Computed values

| Compound | Symmetry | Method | Remark | Highest phonon wavenumber at q = 0 (without LO–TO splitting) [cm-1] |
|---|---|---|---|---|
| Cu6SnTeSe4S4 | Imm2 | r²SCAN | without LO-TO splitting | 352 |